First-principles data

| formula | space group | system | measured | functional | remark | result |
|---|---|---|---|---|---|---|
| amorphous TiO2 with 4.1 OH per 100 Å² of surface | - | HfCl4 adsorbed on a full inhibitor layer of (dimethylamino)trimethylsilane (bound by SiMe3(NMe2) + H* → SiC3H9* + C2H7N; 3.4 per nm²), 1.46 nm² cell | - | rev-vdW-DF2//r2SCAN+rVV10 | not checked against measurements; it binds more strongly between the inhibitors; one patch of a glass that a learned potential made | ΔE_ads for the molecularly adsorbed state (negative = stable) -0.41 eV |
| CCHCHCCHO* + O* → CCHCHCCO* + OH* on Rh(211) | - | - | - | rev-vdW-DF2 | - | TS C···H distance (bond cleavage) 1.47 angstrom; H–O distance in the transition state, forming bond 1.16 angstrom; imaginary frequency of the transition state (magnitude, rigid slab) 1171 1/cm; q_ads(TS), net Bader charge -1.37 e; ZPE correction to the forward barrier -0.18 eV |
| a-InGaZnO4 (low density, 5.24 g/cc) | - | Zn atom (bonded to 4 O at 1.98 to 2.09 Å), defect-free, quenched sample 2 | - | HSE06 on r2SCAN geometries | such values missed their lab check; a learned potential made the glass | ⁶⁷Zn quadrupole coupling C_Q (eQV_zz/h) 18.4 MHz |
| methylated amorphous SiO2 (a model of SiOCH), with 2.8 Si-CH3 and 1.4 OH per nm² | - | H2 adsorbed on a full inhibitor layer of pivalic acid (bound by tBuCOOH + OH* → C5H9O2* + H2O; 0.7 per nm²), 1.45 nm² cell | - | transition-state theory on rev-vdW-DF2//r2SCAN+rVV10 | r2SCAN+rVV10 missed its lab check on layers' densities and losses; one patch of a glass that a learned potential made; the slab may have a lower form | Arrhenius desorption activation energy of the intact molecule at 250 °C 0.02 eV; log10 of the rate constant for non-dissociative desorption in s⁻¹ at 150 °C 11.8; log10 of the rate constant for non-dissociative desorption in s⁻¹ at 250 °C 11.8; log10 of the rate constant for non-dissociative desorption in s⁻¹ at 350 °C 11.8; log10 of the rate constant for non-dissociative desorption in s⁻¹ at 450 °C 11.8 |
| TiCl4 on Ru(0001) with every fcc hollow filled by H | - | coverage 0.99 per nm², intact | - | r2SCAN+rVV10 | not checked against measurements | ΔE_ads (negative means binding) -0.49 eV |
| wurtzite ZnO | - | Sb dopant on a Zn site (SbZn), charge +2, spin 1/2, about C3v symmetry, nucleus: Sb with 4 O at 1.99 Å, part of the defect and with the most spin | - | HSE06 | this charge is never the stable one; the isotropic part lacks core polarization | ¹²¹Sb HFC tensor principal value closest to zero 10824 MHz; intermediate-magnitude principal value of the ¹²¹Sb hyperfine tensor 10824 MHz; largest-magnitude principal value of the ¹²¹Sb hyperfine tensor 10845 MHz |
| diamond-cubic Ge | Fd-3m | As on a lattice site (AsGe) | Ge (Fd-3m): defect level below the conduction band = 0.013 eV (for As, donor, substitutional), defect level below the conduction band = 14.17 meV (for As, shallow donor) | DD-RSH-CAM + a hydrogenic model with r2SCAN's band mass | an unsure finite-size correction; spin-orbit coupling matters here, and is left out; too shallow, from the light mass at Γ; not converged with the cell's size; this method missed its lab check | E(+1/0) - E_VBM 0.71 eV; donor ionization energy (+1/0) 0.00 eV |
| gaseous MoCp(allyl)(CO)2 | - | - | - | PBE0-D3(BJ) | - | permanent electric dipole moment 4.24 D; highest occupied molecular orbital (HOMO) energy -5.75 eV; computed E_gap (HOMO-LUMO) 4.95 eV; E_ZPVE 456.1 kJ/mol; S° at T = 298 K 458 J/(mol K); ω of the strongest IR band (harmonic) 2060 1/cm |
| gas-phase reaction Se(NHtBu)2 → Se(NH2)(NHtBu) + Me2C=CH2 | - | - | - | transition-state theory on ωB97M(2)//PBE0-D3(BJ) | not checked against measurements | common logarithm of the unimolecular rate coefficient in the high-pressure limit (s⁻¹), 200 °C -18.1; common logarithm of the unimolecular rate coefficient in the high-pressure limit (s⁻¹), 300 °C -12.6; common logarithm of the unimolecular rate coefficient in the high-pressure limit (s⁻¹), 400 °C -8.6 |
| gas-phase dissociative ionization e⁻ + 2-C4F8 → CF3CFCCF3⁺ (rearranged) + F + 2 e⁻ | - | parent molecule: (E)-octafluoro-2-butene | - | PBE0-D3(BJ)//ωB97X-D3(BJ) | - | E_th (thermochemical, 0 K) 13.05 eV |
| interstitial F in amorphous In-Ga-Zn oxide (In:Ga:Zn = 2:1:2) | - | at a site where it rests at charge -1 as a fluoride ion, with F bonded to In at 2.12 Å, Zn at 2.39 Å, In at 2.48 Å, Fermi level at the conduction band minimum, against ½F2 | - | r2SCAN | a learned potential made the glass; not checked against measurements; one site in one model | formation energy in charge state -1 -3.34 eV |
| the aqueous reaction H2O2 + SiH(GeH3)2(SiH3) → H2O + SiH(GeH3)2(OSiH3) | - | undissociated molecules at 1 mol/L in pure water, no explicit solvent | - | PBE0-D3(BJ)/SMD//B3LYP-D4 | checked against only a few measurements | reaction Gibbs energy Δ_rG at 25 °C -454.3 kJ/mol |
| reaction Ti(NH2)I3* + H* → Ti(NH2)I2* + HI* on the N/Ti-terminated TiN(100) surface | - | - | - | RPBE//rev-vdW-DF2 | only an estimate, as no saddle converged | E_act vs. separately adsorbed reactants 1.78 eV |
| the reaction Al(CH3)2BrCl* → Al(CH3)2Br* + Cl* on Al/Sc-terminated Al3Sc(111) | - | - | - | r2SCAN+rVV10//rev-vdW-DF2 | the same calculation in rev-vdW-DF2 missed its lab check | forward activation barrier from the adsorbed reactant 0.18 eV |
| isolated slab with 6 metal-atom layers built from bulk P42/nmc Hf0.5Zr0.5O2 in the (101) orientation | - | indexed on a 3.6 × 3.6 × 5.2 Å cell, Hf and Zr in alternate planes, with 2 H2O taken up on each face per 45 Å² cell | - | PBEsol on r2SCAN+rVV10 geometries | not checked against measurements; sensitive to the arrangement of H | absolute value of the vacuum-level discontinuity across the film 0.16 eV |
| clean Co(0001) | - | reaction [C2H3O2]* + MoO2Cl2 → Cl* + [C2H3O2]MoO2Cl* at a full inhibitor layer of acetic acid (bound by AcOH → C2H3O2* + ½ H2; 6.8 per nm²), less one molecule per cell,, 1.47 nm² cell, gas at 10 Pa | - | transition-state theory on optB88-vdW//r2SCAN+rVV10 | not checked against measurements; a lower path may exist; from a constrained structure, not a true saddle; the product can fall back, so it assumes a further step that takes 1 s; the top may be a constrained point on the way into the layer; with estimated vibrations | log10(r_net / s⁻¹) per site at 250 °C, competing reactions neglected 0.8; log10(r_net / s⁻¹) per site at 400 °C, competing reactions neglected -2.3; log10(r_net / s⁻¹) per site at 550 °C, competing reactions neglected -4.3 |
| diamond cubic Si | - | S on a lattice site (SSi), charge +1, 1 unpaired electron, no free-carrier scattering, 1e20 defects/cm³ | - | PBEsol (partly with r2SCAN force constants) + T-matrix and Boltzmann transport | the same calculation in r2SCAN missed its lab check on dopants that give free carriers; leaves out scattering by the defect's spin or reorientation; from a small supercell, whose images affect the defect strongly | phonon thermal conductivity at 300 K with the defect's mass mismatch but unchanged force constants 130 W/(m·K); lattice thermal conductivity at 300 K with defect scattering from force-constant changes only 72.0 W/(m·K) |
| gas-phase fragmentation of ScCl⁺ to Cl⁺ and neutral Sc | - | - | - | ωB97M-V//ωB97X-D3(BJ) | not checked against measurements | reaction energy for dissociation at 0 K 11.04 eV |
| splitting of an adsorbed N2H4 molecule into 2 NH2 adspecies on Cu(111) | - | - | - | harmonic transition-state theory on rev-vdW-DF2 | this method missed its lab check on barriers | log10 k_fwd (s⁻¹) at 200 °C 5.5; log10 k_fwd (s⁻¹) at 300 °C 6.9; log10 k_fwd (s⁻¹) at 400 °C 7.8; log10 k_b (s⁻¹ per site, unit coverages) at 300 °C -1.2; log10 of the reactive sticking probability at 300 °C -2.4 |
| gas-phase reaction Al(CH3)3 + SiH(OSiH3)3 → AlH(CH3)2 + Si(CH3)(OSiH3)3 | - | second reactant: a molecular model of a hydride; surface modeled: silica | - | ωB97X-D3(BJ) | - | entropy of activation at 298 K with respect to the free reactants (singlet channel, 1 bar standard state) -212.3 J/(mol K); change in zero-point energy on going from the free reactants to the singlet transition state 11.5 kJ/mol |
| an isolated pair of neutral Al and Xe atoms | - | lowest electronic state found | - | scalar-relativistic r2SCAN | - | highest occupied orbital eigenvalue ε_H at 1.2 Å -2.64 eV; highest occupied orbital eigenvalue ε_H at 1.3 Å -2.60 eV; highest occupied orbital eigenvalue ε_H at 1.4 Å -2.61 eV; highest occupied orbital eigenvalue ε_H at 1.5 Å -2.63 eV; highest occupied orbital eigenvalue ε_H at 1.6 Å -2.67 eV; highest occupied orbital eigenvalue ε_H at 1.8 Å -2.74 eV |
| unsupported 6-cation-layer HfO2 (100) slab cleaved from the antipolar Pbca phase | - | indexed on a 10.0 × 5.2 × 5.0 Å cell, 1×2 cell, bare | - | one-shot HSE06 on r2SCAN+rVV10 orbitals and geometries | this method missed its lab check; the k-mesh can miss a band edge | depth of the bulk valence band maximum below the average of the two surface vacuum levels 8.73 eV |
| the gas-phase dissociative ionization e⁻ + GeH3(NHMe) → GeH2(NHMe)⁺ + H + 2 e⁻ | - | - | - | B2GP-PLYP-D3(BJ)//ωB97X-D3(BJ) | not checked against measurements | E_th (thermochemical, 0 K) 9.86 eV |
| cubic BP | F-43m | indium on a boron site at a coherent twin boundary (CTB) on (111), a rotation twin, charge 0, relative to its site in the bulk | - | PBEsol on rescaled r2SCAN geometries (VASP) | not checked against measurements | relative energy of the site in a hexagonally stacked layer 1.0 Å from the fault centre towards the anion-terminated face -0.181 eV; site energy ΔE in a cubic stacking environment, 1.6 Å from the centre of the planar defect towards the cation-terminated face -0.142 eV |
| bare Mo(110) | - | reaction PhCOOH → C7H5O2* + H* (by C-H scission; PhCOOH = benzoic acid), 1.12 nm² cell | - | optB88-vdW//r2SCAN+rVV10 | not checked against measurements | reaction energy before product desorption, relative to the separated reactants -3.42 eV |
| CuAu-ordered GaAlAs2 | P-4m2 | Cr on Ga's site, an ordered alloy | - | r2SCAN with HSE06 band edges | this method missed its lab check on levels | E_ZPL (hole capture, initial charge -1) 1.00 eV; lattice relaxation energy for hole capture by the -1 charge state 0.10 eV; emission FWHM at 300 K for hole capture in charge state -1 0.17 eV |
| F-covered bixbyite In2O3(111) with 3.4 F atoms per nm² | - | ligand transfer F* + Si(CH3)4 → CH3* + SiF(CH3)3, which hands CH3 to a top In atom (originally bonded to 3 O and 3 F), 1.78 nm² cell | - | r2SCAN+rVV10 | not checked against measurements | adsorption energy of the reactant in the initial state, negative when bound -0.39 eV; reaction energy from the separated reactants to the separated products 0.39 eV; reaction energy to the adsorbed products, referenced to the separated reactants, excluding desorption -0.30 eV; E_des of the gaseous product 0.69 eV |
| amorphous Si3N4 surface with 4.3 NH2 nm⁻² and 4.3 NH nm⁻² | - | reaction [C5H7O2]* + Hf(NEtMe)4 → NEtMe* + [C5H7O2]Hf(NEtMe)3 (Hf(NEtMe)4 = tetrakis(ethylmethylamido)hafnium) at a full inhibitor layer of acetylacetone (enol) (bound by Hacac + NH2* → C5H7O2* + NH3; 3.4 per nm²), 1.16 nm² cell, gas at 10 Pa | - | transition-state theory on optB88-vdW//r2SCAN+rVV10 | not checked against measurements; from a constrained structure, not a true saddle; its edge-sharing tetrahedra may be unusually reactive; one patch of a glass that a learned potential made; other bonds change too; the slab has a lower form; with estimated vibrations | activation energy for reaction out of the adsorbed state from the Arrhenius equation at 250 °C 5.84 eV; log10[k(250 °C)/s⁻¹] for the adsorbed precursor state reacting -43.2; log10 γ (γ = reaction probability per collision) at 250 °C -54.7 |
| Si0.5Ge0.5(100)-(2×1), with one H on each dimer atom | - | etch step (*Ge)(*GeH)(*Si)SiF + HF(g) → (*Ge)(*GeH)SiF2 + *SiH (HF breaking the Si-Si back bond), at the Si that starts bonded to F at 1.61, Si at 2.36, Ge at 2.40 and Ge at 2.46 Å, whose 2.36 Å bond breaks, 1.22 nm² cell | - | HSE06-D3(BJ)//r2SCAN+rVV10 with a ωB97M-V cluster correction | r2SCAN+rVV10 missed its lab check on barriers; one random arrangement of the alloy | activation energy E_a with respect to the adsorbed reactant state 1.80 eV; barrier height relative to the separated reactants 1.45 eV; E_a (reverse) 2.43 eV |
| wurtzite AlN with Mg on 8.33% of the cation sites and Ti on 8.33% of the cation sites | - | (0001) film at +2% biaxial strain, one quasi-random Al40Mg4Ti4N48 cell, single domain | - | PBEsol | not checked against measurements | e33 2.51 C m⁻²; e31 -0.54 C m⁻²; e15 -0.16 C m⁻²; piezoelectric stress constant e31,f of a clamped thin film -1.80 C m⁻² |
| aqueous cleavage of the Si-C bond of Si(OH)3-CH2SiH3 (a cluster model of SiC or SiCO) by OH⁻ with N(CH3)4⁺ | - | 3 further explicit waters, etchant at 1 mol/L, its parts already together, associative path | - | LC-ωPBE-D3(BJ)/SMD//B3LYP-D4 | this method missed its lab check | largest free energy barrier at 25 °C measured from the reactants or any preceding minimum 116.5 kJ/mol; log10 of the Eyring rate constant per bond (s⁻¹) at 25 °C and 1 M preassociated etchant -7.6 |
| aqueous-phase [BiF3(H2O)2] | - | distorted square pyramidal, singlet | - | B3LYP-D4/C-PCM with no outer waters | - | highest normal-mode frequency (harmonic) 3825 1/cm |